First-principles data

hexagonal Co$_{2}$Cu$_{2}$InGa [P$\bar{6}$m2] was studied in WC, where its net magnetization equals 0.33 μB/atom.